Calculated properties

Formula  Space group  Case  Functional  Remark  Result
single Au adatom on monolayer MoS₂ under 1.5% of biaxial tension  -  -  HSE06+D3(BJ)//r2SCAN+rVV10  the same calculation in r2SCAN+rVV10 missed its lab check on metal adatoms  adsorption energy from the free atom (negative if bound) -0.948 eV
CH₃OH* → CH₃O* + H* on Mo(321) precovered with 10.8 F/nm²  -  cell cross-section 1.11 nm^2  RPBE//rev-vdW-DF2  the reactant is unbound in this method, so this means little  activation barrier from the adsorbed reactant 0.78 eV
Si-Ge bond breaking by F⁻(aq) in SiGe modeled as a Si(OH)₃-Ge(SiH₃)₃ cluster  -  associative pathway, 3 additional explicit waters, etchant concentration 1 mol/L  ωB97M-V/SMD//B3LYP-D4  this method missed its lab check  Gibbs energy of the reactant complex relative to the separated reactants (25 °C) 14.7 kJ/mol; Gibbs energy of the first transition state relative to the separated reactants (Si-F forms, 25 °C) 37.2 kJ/mol; Gibbs energy of the first intermediate relative to the separated reactants (adduct, 25 °C) 17.5 kJ/mol; Gibbs energy of the second transition state relative to the separated reactants (Si-Ge breaks, 25 °C) 19.6 kJ/mol; Gibbs energy of the second intermediate relative to the separated reactants (with the bond broken and a new group on the center, 25 °C) -25.3 kJ/mol; Gibbs energy of the third transition state relative to the separated reactants (H transfer, 25 °C) 4.4 kJ/mol
rutile GeO₂  P4₂/mnm  Hg atom occupying a Ge lattice site (Hg_Ge), charge -1, spin 1/2, about D2h symmetry, nucleus: Ge with 6 O at 1.86 to 1.91 Å, 5.77 Å from the atom with the most spin, mean of 2 alike  DD-PBE0 on HSE06 geometries  the sign means little, as η is near 1  quadrupole coupling eQVzz/h of ⁷³Ge -20.1 MHz
amorphous In-Zn oxide (In:Zn = 5:1)  -  O atom (neighbours Zn at 2.03 Å (which has 4 O), In at 2.15 Å (6 O), In at 2.15 Å (6 O), In at 2.39 Å (6 O)), defect-free, quenched sample 4  HSE06 ΔSCF on r2SCAN geometries  not checked against measurements; a learned potential made the glass  core-level O 1s binding-energy shift (relative to its element's mean in the defect-free film) -0.20 eV
Si(100)-(2×1), with one F on each dimer atom  -  N atom (bonded to 2 C and Ti, and to Si of the surface) of intact adsorbed Ti(NMe2)4, coverage 0.85 per nm²  HSE06 ΔSCF on r2SCAN+rVV10 geometries  its lab check passed, but had no case like this; partly dissociated, with a bond stretched by over 18%; at best metastable, as a reacted form is lower  core-level N 1s binding energy (from the vacuum level of the adsorbate-free surface, calibrated to one measured line) 405.07 eV
monoclinic HfO₂  -  N–Si defect pair (Nᵢ–Si_Hf), charge +2, spin 1/2, about C1 symmetry, nucleus: O with 1 N at 1.30 Å and 2 Hf at 2.18 to 2.41 Å, 1.3 Å from the atom with the most spin  r2SCAN on HSE06 geometries  in a test radical the isotropic part was over 25% off the all-electron value  isotropic ¹⁷O hyperfine coupling a -30.6 MHz; axial ¹⁷O hyperfine coupling b (A∥ = a + 2b) -36.4 MHz
hydroxylated α-cristobalite SiO₂(101) (single silanols, 4.9 OH/nm²)  -  band of the O-H stretch of hydrogen-bonded OH bonded to Si (one mode per cell) at the reacting site before the step O-MoCl4* + SiH4 → O-MoHCl3* + SiH3Cl (earlier: MoCl5 binds at O-H and loses Cl as HCl), supercell cross-section 1.6 nm²  PBEsol  not checked against measurements  infrared intensity (per cell, field normal to the surface) 81 km/mol
amorphous Si2N2O with 1.7 NH2, 3.4 OH and 3.4 NH per nm²  -  surface Si atom (bonded to O and 3 N, and to O of the adsorbate; 2.0 Å below the adsorbate-free surface's top heavy atom) beside intact adsorbed butanal, coverage 0.85 per nm²  r2SCAN+rVV10  one small patch, and a learned potential made the glass; the surface is metastable, as it has a lower form  bond length Si-O 1.65 Å; shortest bond length Si-N 1.80 Å; longest bond length Si-N 2.09 Å; bond length Si-O (to the adsorbate) 1.70 Å
an O vacancy with added S near the interface of amorphous ZrO2 on amorphous Al2O3  -  0.1 Å into the amorphous Al2O3 from interface 1  HISS  one site in one model; shallow levels aren't counted; the passivant doesn't stay bonded at the defect; includes a wider rearrangement of the stack; a more oxidized form may be more stable  stable charge with the Fermi level at the VBM of amorphous ZrO2 6 e; stable charge with the Fermi level at the CBM of amorphous ZrO2 0.00 e
amorphous oxide of In and Zn in the atomic ratio 2:1  -  Zn atom (bonded to 4 O; 2.47 Å from the defect) (the lower in coupling of 2 such) at interstitial H (charge -1; as a hydroxyl; nearest metals Zn at 2.4 Å, Zn at 2.5 Å, Zn at 2.5 Å, Zn at 2.6 Å and In at 3.0 Å)  LAK on r2SCAN geometries  such values missed their lab check; a learned potential made the glass; it may ionize in a larger cell; metals trap two of the electrons, and in HSE06 such forms are almost never as stable as charge +1  quadrupole coupling C_Q of ⁶⁷Zn -10.4 MHz
the gas-phase dissociative electron attachment e⁻ + Cr(CO)4(NCMe) → Cr(CO)4⁻ + MeCN  -  NCMe: acetonitrile  PBE0-D3(BJ)//ωB97X-D3(BJ)  not checked against measurements  thermochemical threshold energy at 0 K -0.37 eV